amorphous form of InGaZnO₄, Zn atom (bonded to 4 O; 2.07 Å from the defect) at an O vacancy (charge +2; the missing O was bonded to 1 Ga and 3 Zn; nearest metals Zn at 2.1 Å, Zn at 2.1 Å, Ga at 2.1 Å, Zn at 2.3 Å and Ga at 3.1 Å) by r²SCAN (remark: such values missed their lab check; a learned potential made the glass; the sign means little, as η is near 1) -> QCC C_Q for Zn-67 -22.6 MHz, asymmetry η_Q of the quadrupole coupling tensor 0.95
extra bismuth atom in CH₂-bridged organosilicate glass (SiCOH) with a CH₂ bridge fraction of 0.25, net charge -1, Fermi energy at midgap, cell average over ground-state sites by r²SCAN (remark: not checked against measurements; the glass is a bond-switching model) -> solution energy referenced to bulk Bi 3.65 eV, formation energy with μ_Bi set to the energy of an isolated Bi atom 1.37 eV
gaseous Ru(CO), name: carbonylruthenium by ωB97M-V//ωB97X-D3(BJ) -> proportion of Ru 4d character in the vertically ionised molecular orbital 100 %, root-mean-square orbital radius r_rms of the electron removed by vertical ionization 1.1 Å
amorphous SiO2 with 4.1 OH per nm², reaction [C4H10O2Si]H* + MoCl5 → [C4H10O2Si]MoCl4* + HCl at a full inhibitor layer of butyltrihydroxysilane (bound by Si(nBu)(OH)3 + H* → SiC4H11O2* + H2O; 2.8 per nm²), 1.45 nm² cell by r2SCAN+rVV10 (remark: an unconfirmed saddle; one patch of a glass that a learned potential made; the slab has a lower form) -> q_Bader of the reacting O atom at the transition state -1.34 e, q_Bader of the reacting H atom at the transition state 0.52 e, q_Bader of the reacting Mo atom at the transition state 2.20 e, q_Bader of the reacting Cl atom at the transition state -0.50 e
dissociation of adsorbed AlH₃ into AlH₂* and H* on Al-terminated θ-CuAl₂(001) by harmonic transition-state theory on r2SCAN+rVV10//rev-vdW-DF2 (remark: the same calculation in rev-vdW-DF2 missed its lab check on barriers; the saddle is mainly another motion than the bond's breaking) -> log10 k_fwd (s⁻¹) at 200 °C 8.9, log10 k_fwd (s⁻¹) at 300 °C 9.7, log10 k_fwd (s⁻¹) at 400 °C 10.3, lg(k_rev/s⁻¹) at 300 °C, site-normalised, unit coverages 11.4, log10 of the reaction probability per incident gas molecule at 300 °C 0.0
bare W(110) vs. a-SiO₂ (4.1 OH/nm²), initial uptake of (cyclopentadienyl)tris(dimethylamido)hafnium after the inhibitor butanoic acid (100 Pa; a full layer wherever it stays), precursor partial pressure 10 Pa by transition-state theory on optB88-vdW//r2SCAN+rVV10 (no better than guessing on published processes) (remark: r2SCAN+rVV10 missed its lab check on sticking probabilities; first steps on ideal surfaces, not a film's selectivity; one patch of a glass that a learned potential made; the slab has a lower form; this approach missed its lab check on selectivity; uptake on SiO2 is rough; uptake on W(110) is rough) -> log10 of the uptake rate ratio of W(110) to SiO₂ at 150 °C 3.2, log10 of the uptake rate ratio of W(110) to SiO₂ at 250 °C 2.2, log10 of the uptake rate ratio of W(110) to SiO₂ at 350 °C 1.5
CH₂C(O)CHC(CH₂)O adsorbate on Pt(111) by RPBE//rev-vdW-DF2 (remark: the same calculation in rev-vdW-DF2 missed its lab check) -> formation energy referenced to gas-phase CH₄, H₂O and H₂ 8.08 eV
antimony-doped germanium (Fd-3m) with a substitutional dopant concentration of 8.1×10²⁰ cm⁻³ (1.85 at.%), neutral dopants arranged periodically, fixed undoped r2SCAN cell, without spin-orbit interaction, E_c evaluated at L by HSE06 on r2SCAN geometries (remark: not checked against measurements; the sampled k-points may miss some valleys) -> Fermi level relative to the conduction band minimum 0.428 eV
rutile SnO₂, O vacancy, most favourable atomic arrangement for each defect charge by DD-r2SCAN (remark: not checked against measurements) -> Ω_rel for q = +2 with E_F at the valence-band maximum 1.1 Å3, relaxation volume at charge +2, Fermi level at the bottom of the conduction band 18.4 Å3, change in formation energy per unit tensile biaxial strain in the (001) plane for charge state +2 with the Fermi level at the valence band maximum 37 meV/%, first derivative of the defect formation energy with respect to tensile strain, [100] uniaxial stress, q = +2, Fermi level pinned at the top of the valence band 7 meV/%
an extra Na atom in amorphous Ta2N, relaxed from the largest voids, mean over sites by RPBE on r2SCAN geometries (remark: the same calculation in r2SCAN missed its lab check; a learned potential made the glass; the glass settled further at some sites; a lower path may be missing; single hops understate the barrier to diffusion) -> minimum single-hop barrier 2.36 eV, solution energy at the transition state of the lowest-barrier hop (bulk Na reference) 3.94 eV
hydroxylated m-ZrO₂(1̄11) at a bridging OH coverage of 4.5 nm⁻², O atom (in C5HF6O2; bonded to C, and to Zr of the surface; one of 2 alike) of reacted hexafluoroacetylacetone (enol) (split into C5HF6O2 (on Zr) and H (on O)), adsorbed at a surface density of 0.75 × 10¹⁴ per cm² by r2SCAN ΔSCF on r2SCAN+rVV10 geometries (remark: not checked against measurements; other products may be lower; less sure, as electrons probably drifted into a level that the hole pulls down) -> core-level O 1s binding-energy shift (relative to O bonded to C in gaseous Hhfac) -1.92 eV, final-state (screening) part of the O 1s shift (relative to O bonded to C in gaseous Hhfac) -1.41 eV
cubic C (Fd3̄m), interstitial Co, in the q = -1 charge state by r2SCAN + T-matrix (remark: not checked against measurements) -> ν_res for phonon scattering 6.0 THz